Calculated properties

1. Sr2AuO4 (space group I4/mmm): MACE-MPA-0 (machine-learned potential) bulk elastic modulus 92 GPa
2. Ta2Fe3Mn (space group R-3m): MACE-MPA-0 (machine-learned potential) bulk elastic modulus 205 GPa
3. Ta2Pd (space group I4/mcm): PET-OMat-S (machine-learned potential) bulk elastic modulus 204 GPa
4. In2AlGaTe2Se2 (space group P1): PET-MAD-S 1.6 (machine-learned potential) bulk elastic modulus 21 GPa
5. CaThF6 (space group Fm-3m): HSE06 bulk elastic modulus 53 GPa
6. TaTi2Ru3 (space group P4/mmm): HSE06 bulk elastic modulus 254 GPa
7. LiCdBi (space group F-43m): PBEsol bulk elastic modulus 37 GPa
8. Sr2BiBr2 (space group I4/mmm): SevenNet-0 (machine-learned potential) bulk elastic modulus 33 GPa